compound & system & theory & remark & result \\
\hline
a-In-Ga-O (cation ratio In:Ga = 1:1) & In atom (bonded to 5 O; to 6 O without the defect; 2.76 Å from the defect) at an O vacancy holding one H (charge +1; as H on metal; the missing O was bonded to 2 In and 1 Ga; nearest metals Ga at 1.7 Å, In at 2.1 Å, In at 2.8 Å, Ga at 3.1 Å and Ga at 3.2 Å) & r2SCAN & such values missed their lab check, which had only other elements; a learned potential made the glass & QCC C_Q for In-115 326 MHz; η$_{Q}$ 0.39 \\
InGaZnO$_{4}$ with an amorphous structure & In atom (bonded to 5 O; 2.27 Å from the defect) at an O vacancy (charge +2; the missing O was bonded to 3 In and 1 Zn; nearest metals Zn at 1.7 Å, In at 2.2 Å, In at 2.3 Å, Ga at 3.1 Å and Ga at 3.3 Å) & LAK on r2SCAN geometries & such values missed their lab check, which had only other elements; a learned potential made the glass; includes a lasting rearrangement of the glass & QCC C_Q for In-115 217 MHz \\
amorphous In-Ga-Zn-O (In:Ga:Zn = 5:1:3) & In atom (bonded to 5 O and 1 H; to 6 O without the defect; 2.24 Å from the defect) at an O vacancy holding two H (charge +2; as one H on metal and a hydroxyl; the missing O was bonded to 3 In and 1 Ga; nearest metals Ga at 1.8 Å, In at 2.3 Å, In at 2.3 Å, In at 2.3 Å and In at 3.5 Å) & r2SCAN & such values missed their lab check, which had only other elements; a learned potential made the glass; the sign means little, as η is near 1 & QCC C_Q for In-115 -211 MHz; η$_{Q}$ 0.91 \\
amorphous In-Ga-Zn-O (In:Ga:Zn = 2:1:1) & In atom (bonded to 6 O at 2.09 to 2.34 Å), no defects, quench #3 & LAK on r2SCAN geometries & such values missed their lab check, which had only other elements; a learned potential made the glass & QCC C_Q for In-115 -254 MHz \\
amorphous In-Ga-Zn-O (In:Ga:Zn = 3:1:1) & In atom (bonded to 5 O; 2.83 Å from the defect) at interstitial H (charge -1; as a hydroxyl; nearest metals In at 2.5 Å, Zn at 2.7 Å, In at 2.7 Å, In at 2.8 Å and Zn at 3.1 Å) & r2SCAN & such values missed their lab check, which had only other elements; a learned potential made the glass; it may ionize in a larger cell; metals trap two of the electrons, and in HSE06 such forms are almost never as stable as charge +1 & QCC C_Q for In-115 -256 MHz; η$_{Q}$ 0.40 \\
a-In-Zn-O (cation ratio In:Zn = 1:1) & In atom (bonded to 6 O; 3.61 Å from the defect) at an O vacancy (charge +2; the missing O was bonded to 1 In and 3 Zn; nearest metals Zn at 2.0 Å, Zn at 2.2 Å, Zn at 2.5 Å, In at 2.6 Å and Zn at 3.4 Å) & LAK on r2SCAN geometries & such values missed their lab check, which had only other elements; a learned potential made the glass & QCC C_Q for In-115 216 MHz \\
amorphous In-Ga-Zn oxide (In:Ga:Zn = 5:1:6) & In atom (bonded to 6 O; to 5 O without the defect; 2.56 Å from the defect) at interstitial H (charge -1; as a hydroxyl; nearest metals Zn at 2.4 Å, Zn at 2.5 Å, In at 2.6 Å, In at 2.6 Å and In at 3.1 Å) & LAK on r2SCAN geometries & such values missed their lab check, which had only other elements; a learned potential made the glass; it may ionize in a larger cell; metals trap two of the electrons, and in HSE06 such forms are almost never as stable as charge +1; includes a lasting rearrangement of the glass & QCC C_Q for In-115 105 MHz \\
amorphous In-Ga-Zn-O (In:Ga:Zn = 4:1:1) & In atom (bonded to 5 O and 1 H; to 5 O without the defect; 2.07 Å from the defect) at an O vacancy holding one H (charge -1; as H on metal; the missing O was bonded to 3 In and 1 Zn; nearest metals Zn at 1.6 Å, In at 2.1 Å, In at 2.2 Å, In at 3.6 Å and In at 3.7 Å) & r2SCAN & such values missed their lab check, which had only other elements; a learned potential made the glass; it may ionize in a larger cell; metals trap two of the electrons, and in HSE06 such forms are almost never as stable as charge +1; includes a lasting rearrangement of the glass & QCC C_Q for In-115 230 MHz; η$_{Q}$ 0.67 \\